Relaxed structures from a DFT study of CF2 adsorbed on AlN(10-10), with one NH2 on each top Al and one H on each top N

They can include metastable forms and reference structures, such as a clean host or a free molecule. Learned potentials proposed many of the starting structures, and made any amorphous part.

A slab (Al48CF2H36N60), relaxed in r2SCAN+rVV10 with the first 72 atoms held:
147
Lattice="10.556 0 0 -4.6852 8.7729 0 0 0 31" pbc="T T F"
H 1.182 0.505 5
H 3.92 1.971 5
H 6.657 3.428 5
H -1.161 4.895 5
H 1.577 6.352 5
H 4.315 7.818 5
H 2.739 0.37 5.476
H 5.476 1.83 5.475
H 8.215 3.294 5.476
H 0.396 4.754 5.475
H 3.135 6.218 5.476
H 5.872 7.679 5.476
N 1.778 0.233 5.77
N 4.515 1.695 5.77
N 7.253 3.156 5.771
N -0.566 4.62 5.77
N 2.173 6.081 5.771
N 4.91 7.544 5.77
H 8.093 1.277 6.665
H 0.274 2.738 6.665
H 3.012 4.201 6.665
H 5.75 5.662 6.665
H -2.068 7.125 6.665
H 0.67 8.586 6.665
Al 1.391 0.721 7.49
Al 4.128 2.183 7.49
Al 6.866 3.645 7.49
Al -0.952 5.107 7.49
Al 1.786 6.569 7.49
Al 4.524 8.031 7.49
N 8.298 0.921 7.607
N 0.48 2.384 7.607
N 3.218 3.846 7.607
N 5.955 5.308 7.607
N -1.863 6.77 7.607
N 0.875 8.232 7.607
N 3.023 0.95 8.423
N 5.761 2.412 8.423
N -2.057 3.875 8.423
N 0.681 5.337 8.423
N 3.418 6.799 8.423
N -4.4 8.261 8.423
Al 6.633 0.752 8.457
Al 9.371 2.214 8.457
Al 1.553 3.676 8.457
Al 4.29 5.138 8.457
Al 7.028 6.6 8.457
Al -0.79 8.062 8.457
Al 0.003 0.001 10.213
N 6.924 0.212 10.232
Al 2.741 1.463 10.213
N -0.894 1.674 10.232
Al 5.479 2.925 10.213
N 1.843 3.136 10.232
Al -2.339 4.387 10.213
N 4.581 4.598 10.232
Al 0.398 5.849 10.213
N -3.237 6.06 10.232
Al 3.136 7.311 10.213
N -0.499 7.522 10.232
Al 5.278 0.001 11.131
N 1.648 0.213 11.116
Al 8.016 1.463 11.131
N 4.386 1.676 11.116
Al 0.198 2.925 11.131
N 7.124 3.138 11.116
Al 2.936 4.387 11.131
N -0.695 4.6 11.116
Al 5.673 5.849 11.131
N 2.043 6.062 11.116
Al -2.145 7.311 11.131
N 4.781 7.524 11.116
Al 1.367 0.733 12.902
N 8.295 0.942 12.925
Al 4.112 2.184 12.913
N 0.47 2.406 12.919
Al 6.847 3.659 12.899
N 3.216 3.863 12.923
Al -0.969 5.12 12.907
N 5.953 5.336 12.919
Al 1.765 6.582 12.904
N -1.865 6.791 12.924
Al 4.499 8.042 12.909
N 0.872 8.255 12.922
Al 6.643 0.736 13.828
N 2.998 0.937 13.79
Al -1.172 2.196 13.822
N 5.77 2.417 13.787
Al 1.567 3.645 13.814
N -2.066 3.869 13.8
Al 4.311 5.113 13.814
N 0.682 5.327 13.806
Al -3.513 6.587 13.816
N 3.409 6.784 13.811
Al -0.775 8.051 13.829
N -4.41 8.258 13.808
Al -0.006 0.037 15.577
N 6.929 0.208 15.621
Al 2.787 1.469 15.6
N -0.882 1.692 15.626
Al 5.435 2.894 15.586
N 1.836 3.115 15.608
Al 8.192 4.417 15.564
N 4.594 4.602 15.614
Al 0.393 5.88 15.578
N 7.304 6.068 15.616
Al 3.108 7.325 15.584
N -0.489 7.528 15.619
N 1.654 0.186 16.438
N 4.383 1.686 16.398
N 7.129 3.124 16.424
N -0.703 4.599 16.394
N 4.779 7.525 16.419
Al 5.247 0.081 16.546
Al 8.031 1.44 16.53
Al 0.203 2.955 16.536
Al 2.966 4.301 16.465
Al 5.666 5.865 16.512
N 2.078 5.985 16.462
Al -2.119 7.283 16.536
H -0.917 4.991 17.324
H 4.56 7.911 17.348
H 1.542 0.48 17.41
H 6.997 3.395 17.399
H 1.816 6.37 17.379
N -1.797 6.707 18.239
N 0.957 8.238 18.249
N 8.414 0.962 18.265
N 0.48 2.883 18.347
N 3.304 4.027 18.415
N 5.632 5.556 18.351
H 4.806 2.55 18.484
H 9.275 1.364 18.62
H 4.033 4.796 18.573
H 1.92 8.29 18.555
H -0.921 6.979 18.671
H 6.285 4.936 18.816
H 0.973 2.185 18.883
H -0.239 3.279 18.94
H 2.41 4.197 18.886
H 5.627 6.405 18.906
H 7.72 1.05 18.996
C 3.927 2.879 19.034
H -2.508 6.63 18.951
H 0.385 8.545 19.027
F 3.064 1.839 19.122
F 4.255 3.202 20.324

A slab (Al48CF2H36N60), relaxed in r2SCAN+rVV10 with the first 72 atoms held:
147
Lattice="10.556 0 0 -4.6852 8.7729 0 0 0 31" pbc="T T F"
H 1.182 0.505 5
H 3.92 1.971 5
H 6.657 3.428 5
H -1.161 4.895 5
H 1.577 6.352 5
H 4.315 7.818 5
H 2.739 0.37 5.476
H 5.476 1.83 5.475
H 8.215 3.294 5.476
H 0.396 4.754 5.475
H 3.135 6.218 5.476
H 5.872 7.679 5.476
N 1.778 0.233 5.77
N 4.515 1.695 5.77
N 7.253 3.156 5.771
N -0.566 4.62 5.77
N 2.173 6.081 5.771
N 4.91 7.544 5.77
H 8.093 1.277 6.665
H 0.274 2.738 6.665
H 3.012 4.201 6.665
H 5.75 5.662 6.665
H -2.068 7.125 6.665
H 0.67 8.586 6.665
Al 1.391 0.721 7.49
Al 4.128 2.183 7.49
Al 6.866 3.645 7.49
Al -0.952 5.107 7.49
Al 1.786 6.569 7.49
Al 4.524 8.031 7.49
N 8.298 0.921 7.607
N 0.48 2.384 7.607
N 3.218 3.846 7.607
N 5.955 5.308 7.607
N -1.863 6.77 7.607
N 0.875 8.232 7.607
N 3.023 0.95 8.423
N 5.761 2.412 8.423
N -2.057 3.875 8.423
N 0.681 5.337 8.423
N 3.418 6.799 8.423
N -4.4 8.261 8.423
Al 6.633 0.752 8.457
Al 9.371 2.214 8.457
Al 1.553 3.676 8.457
Al 4.29 5.138 8.457
Al 7.028 6.6 8.457
Al -0.79 8.062 8.457
Al 0.003 0.001 10.213
N 6.924 0.212 10.232
Al 2.741 1.463 10.213
N -0.894 1.674 10.232
Al 5.479 2.925 10.213
N 1.843 3.136 10.232
Al -2.339 4.387 10.213
N 4.581 4.598 10.232
Al 0.398 5.849 10.213
N -3.237 6.06 10.232
Al 3.136 7.311 10.213
N -0.499 7.522 10.232
Al 5.278 0.001 11.131
N 1.648 0.213 11.116
Al 8.016 1.463 11.131
N 4.386 1.676 11.116
Al 0.198 2.925 11.131
N 7.124 3.138 11.116
Al 2.936 4.387 11.131
N -0.695 4.6 11.116
Al 5.673 5.849 11.131
N 2.043 6.062 11.116
Al -2.145 7.311 11.131
N 4.781 7.524 11.116
Al 1.369 0.732 12.907
N 8.296 0.945 12.919
Al 4.104 2.195 12.899
N 0.478 2.408 12.922
Al 6.847 3.654 12.907
N 3.213 3.87 12.921
Al -0.974 5.119 12.907
N 5.955 5.33 12.924
Al 1.764 6.578 12.908
N -1.867 6.794 12.921
Al 4.503 8.042 12.904
N 0.871 8.252 12.919
Al 6.648 0.731 13.819
N 3.017 0.947 13.802
Al -1.172 2.2 13.82
N 5.746 2.401 13.788
Al 1.568 3.662 13.826
N -2.065 3.875 13.809
Al 4.308 5.115 13.82
N 0.668 5.331 13.809
Al -3.505 6.576 13.825
N 3.416 6.788 13.803
Al -0.775 8.044 13.823
N 6.149 8.247 13.804
Al -0.016 0.03 15.571
N 6.929 0.211 15.603
Al 2.729 1.5 15.573
N -0.887 1.683 15.604
Al 5.476 2.929 15.566
N 1.86 3.157 15.618
Al 8.192 4.386 15.601
N 4.599 4.596 15.619
Al 0.377 5.874 15.587
N -3.224 6.065 15.633
Al 3.117 7.331 15.577
N -0.51 7.527 15.614
N 1.646 0.225 16.399
N 4.396 1.647 16.427
N 7.117 3.101 16.399
N -0.693 4.582 16.44
N 2.048 6.039 16.414
N 4.794 7.497 16.439
Al 8.027 1.46 16.529
Al 0.221 2.907 16.542
Al 5.691 5.838 16.497
Al -2.146 7.339 16.549
Al 0.616 8.739 16.544
Al 2.958 4.396 16.557
H 1.42 0.58 17.339
H 1.834 6.458 17.336
H 4.25 1.952 17.392
H 6.806 3.326 17.42
H -0.858 4.841 17.415
H 4.552 7.869 17.368
N 8.374 0.933 18.247
N 0.981 8.161 18.223
N 0.591 2.415 18.262
N 3.315 4.123 18.319
N 5.979 5.543 18.398
N -2.13 7.156 18.365
H 9.334 1.04 18.558
H 1.51 2.688 18.595
H 4.105 3.639 18.725
H 6.622 6.288 18.735
H 1.824 8.454 18.698
H 5.059 5.638 18.833
C 6.486 4.188 18.871
H -1.781 6.381 18.909
H 0.267 7.915 18.891
H -2.024 7.999 18.915
H 7.793 1.32 18.983
H -0.069 2.607 19.005
F 7.897 4.424 18.971
H 2.693 4.406 19.063
F 6.103 4.154 20.208

A slab (Al48CF2H36N60), relaxed in r2SCAN+rVV10 with the first 72 atoms held:
147
Lattice="10.556 0 0 -4.6852 8.7729 0 0 0 31" pbc="T T F"
H 1.182 0.505 5
H 3.92 1.971 5
H 6.657 3.428 5
H -1.161 4.895 5
H 1.577 6.352 5
H 4.315 7.818 5
H 2.739 0.37 5.476
H 5.476 1.83 5.475
H 8.215 3.294 5.476
H 0.396 4.754 5.475
H 3.135 6.218 5.476
H 5.872 7.679 5.476
N 1.778 0.233 5.77
N 4.515 1.695 5.77
N 7.253 3.156 5.771
N -0.566 4.62 5.77
N 2.173 6.081 5.771
N 4.91 7.544 5.77
H 8.093 1.277 6.665
H 0.274 2.738 6.665
H 3.012 4.201 6.665
H 5.75 5.662 6.665
H -2.068 7.125 6.665
H 0.67 8.586 6.665
Al 1.391 0.721 7.49
Al 4.128 2.183 7.49
Al 6.866 3.645 7.49
Al -0.952 5.107 7.49
Al 1.786 6.569 7.49
Al 4.524 8.031 7.49
N 8.298 0.921 7.607
N 0.48 2.384 7.607
N 3.218 3.846 7.607
N 5.955 5.308 7.607
N -1.863 6.77 7.607
N 0.875 8.232 7.607
N 3.023 0.95 8.423
N 5.761 2.412 8.423
N -2.057 3.875 8.423
N 0.681 5.337 8.423
N 3.418 6.799 8.423
N -4.4 8.261 8.423
Al 6.633 0.752 8.457
Al 9.371 2.214 8.457
Al 1.553 3.676 8.457
Al 4.29 5.138 8.457
Al 7.028 6.6 8.457
Al -0.79 8.062 8.457
Al 0.003 0.001 10.213
N 6.924 0.212 10.232
Al 2.741 1.463 10.213
N -0.894 1.674 10.232
Al 5.479 2.925 10.213
N 1.843 3.136 10.232
Al -2.339 4.387 10.213
N 4.581 4.598 10.232
Al 0.398 5.849 10.213
N -3.237 6.06 10.232
Al 3.136 7.311 10.213
N -0.499 7.522 10.232
Al 5.278 0.001 11.131
N 1.648 0.213 11.116
Al 8.016 1.463 11.131
N 4.386 1.676 11.116
Al 0.198 2.925 11.131
N 7.124 3.138 11.116
Al 2.936 4.387 11.131
N -0.695 4.6 11.116
Al 5.673 5.849 11.131
N 2.043 6.062 11.116
Al -2.145 7.311 11.131
N 4.781 7.524 11.116
Al 1.376 0.733 12.908
N 8.297 0.948 12.92
Al 4.105 2.192 12.906
N 0.482 2.405 12.919
Al 6.84 3.655 12.904
N 3.215 3.868 12.921
Al -0.974 5.122 12.902
N 5.95 5.329 12.922
Al 1.769 6.573 12.914
N -1.871 6.795 12.922
Al 4.503 8.044 12.905
N 0.872 8.251 12.922
Al 6.65 0.722 13.814
N 3.019 0.938 13.812
Al -1.163 2.199 13.804
N 5.754 2.397 13.804
Al 1.568 3.668 13.825
N 8.489 3.865 13.799
Al 4.297 5.125 13.828
N 0.657 5.327 13.789
Al 7.039 6.582 13.816
N 3.424 6.806 13.796
Al -0.77 8.035 13.83
N -4.407 8.259 13.812
Al 10.54 0.02 15.58
N 6.943 0.214 15.615
Al 2.743 1.49 15.586
N -0.889 1.685 15.612
Al 5.442 2.94 15.573
N 1.849 3.132 15.61
Al -2.351 4.425 15.56
N 4.584 4.596 15.615
Al 0.444 5.872 15.6
N -3.236 6.072 15.61
Al 3.086 7.271 15.608
N -0.492 7.523 15.625
N 1.649 0.201 16.433
Al 8.012 1.479 16.442
N 4.418 1.62 16.442
N 7.125 3.129 16.415
N -0.698 4.585 16.419
N 2.04 6.05 16.41
N 4.786 7.508 16.444
Al 0.222 2.941 16.512
Al 5.685 5.82 16.526
Al -2.124 7.295 16.533
Al 0.636 8.718 16.545
Al 2.905 4.448 16.552
H 6.885 3.514 17.339
H 1.502 0.468 17.407
H 4.157 2.037 17.351
H -0.893 4.966 17.353
H 4.627 7.729 17.428
N 3.312 3.743 18.219
N 8.365 1.273 18.349
N 0.34 2.512 18.321
N 6.045 5.302 18.251
N -1.832 6.828 18.282
N 0.934 8.497 18.377
H 9.369 1.57 18.516
H 1.556 6.533 18.531
H 4.237 3.972 18.567
H 6.991 5.452 18.584
H 1.247 2.199 18.651
H -0.974 7.172 18.694
H 8.178 0.359 18.769
H 7.784 1.917 18.88
H 0.099 3.282 18.939
H 5.285 0.457 18.995
H 2.668 3.903 18.984
H 5.415 5.524 19.011
H -2.553 7.005 18.97
C 1.444 7.455 19.098
F 2.793 7.714 19.6
F 0.761 7.243 20.276

A slab (Al48CF2H36N60), relaxed in r2SCAN+rVV10 with the first 72 atoms held:
147
Lattice="10.556 0 0 -4.6852 8.7729 0 0 0 31" pbc="T T F"
H 1.182 0.505 5
H 3.92 1.971 5
H 6.657 3.428 5
H -1.161 4.895 5
H 1.577 6.352 5
H 4.315 7.818 5
H 2.739 0.37 5.476
H 5.476 1.83 5.475
H 8.215 3.294 5.476
H 0.396 4.754 5.475
H 3.135 6.218 5.476
H 5.872 7.679 5.476
N 1.778 0.233 5.77
N 4.515 1.695 5.77
N 7.253 3.156 5.771
N -0.566 4.62 5.77
N 2.173 6.081 5.771
N 4.91 7.544 5.77
H 8.093 1.277 6.665
H 0.274 2.738 6.665
H 3.012 4.201 6.665
H 5.75 5.662 6.665
H -2.068 7.125 6.665
H 0.67 8.586 6.665
Al 1.391 0.721 7.49
Al 4.128 2.183 7.49
Al 6.866 3.645 7.49
Al -0.952 5.107 7.49
Al 1.786 6.569 7.49
Al 4.524 8.031 7.49
N 8.298 0.921 7.607
N 0.48 2.384 7.607
N 3.218 3.846 7.607
N 5.955 5.308 7.607
N -1.863 6.77 7.607
N 0.875 8.232 7.607
N 3.023 0.95 8.423
N 5.761 2.412 8.423
N -2.057 3.875 8.423
N 0.681 5.337 8.423
N 3.418 6.799 8.423
N -4.4 8.261 8.423
Al 6.633 0.752 8.457
Al 9.371 2.214 8.457
Al 1.553 3.676 8.457
Al 4.29 5.138 8.457
Al 7.028 6.6 8.457
Al -0.79 8.062 8.457
Al 0.003 0.001 10.213
N 6.924 0.212 10.232
Al 2.741 1.463 10.213
N -0.894 1.674 10.232
Al 5.479 2.925 10.213
N 1.843 3.136 10.232
Al -2.339 4.387 10.213
N 4.581 4.598 10.232
Al 0.398 5.849 10.213
N -3.237 6.06 10.232
Al 3.136 7.311 10.213
N -0.499 7.522 10.232
Al 5.278 0.001 11.131
N 1.648 0.213 11.116
Al 8.016 1.463 11.131
N 4.386 1.676 11.116
Al 0.198 2.925 11.131
N 7.124 3.138 11.116
Al 2.936 4.387 11.131
N -0.695 4.6 11.116
Al 5.673 5.849 11.131
N 2.043 6.062 11.116
Al -2.145 7.311 11.131
N 4.781 7.524 11.116
Al 1.369 0.732 12.905
N 8.295 0.945 12.92
Al 4.108 2.195 12.905
N 0.476 2.406 12.92
Al 6.844 3.655 12.907
N 3.215 3.869 12.92
Al -0.974 5.118 12.906
N 5.952 5.33 12.921
Al 1.765 6.579 12.906
N -1.867 6.793 12.92
Al 4.501 8.042 12.905
N 0.873 8.254 12.918
Al 6.65 0.731 13.824
N 3.016 0.943 13.802
Al -1.169 2.195 13.822
N 5.753 2.405 13.806
Al 1.57 3.656 13.822
N -2.065 3.869 13.808
Al 4.308 5.117 13.825
N 0.671 5.328 13.806
Al -3.513 6.579 13.821
N 3.41 6.79 13.804
Al -0.771 8.044 13.817
N 6.147 8.253 13.804
Al 10.534 0.024 15.577
N 6.931 0.216 15.61
Al 2.728 1.488 15.575
N -0.89 1.685 15.611
Al 5.461 2.942 15.584
N 1.851 3.144 15.61
Al 8.196 4.402 15.584
N 4.591 4.604 15.614
Al 0.385 5.869 15.579
N -3.227 6.067 15.616
Al 3.12 7.33 15.58
N -0.491 7.527 15.606
N 1.646 0.198 16.417
N 4.389 1.646 16.429
N 7.127 3.112 16.431
N -0.694 4.582 16.439
N 2.047 6.036 16.427
N 4.786 7.499 16.427
Al 0.222 2.91 16.545
Al -2.129 7.317 16.508
Al 0.616 8.759 16.55
Al 8.033 1.447 16.55
Al 2.958 4.373 16.551
Al 5.692 5.836 16.553
H 1.452 0.562 17.359
H 4.173 1.997 17.372
H 6.915 3.473 17.371
H -0.867 4.885 17.401
H 1.842 6.387 17.372
H 4.572 7.864 17.366
N 8.427 0.936 18.258
N 0.592 2.429 18.262
N 3.351 3.879 18.257
N 6.095 5.342 18.263
N -1.76 6.972 18.29
N 0.986 8.24 18.261
H -0.763 6.9 18.503
H 9.379 1.105 18.565
H 1.554 2.463 18.58
H 4.307 3.982 18.576
H 7.042 5.508 18.586
H 1.951 8.328 18.56
H 7.813 1.145 19.034
H 0.002 2.673 19.046
H 2.738 4.054 19.04
H 5.477 5.539 19.038
H 0.4 8.551 19.026
H -3.448 7.811 19.162
C -2.378 7.648 19.317
F 2.865 0.159 19.537
F -2.215 7.024 20.533
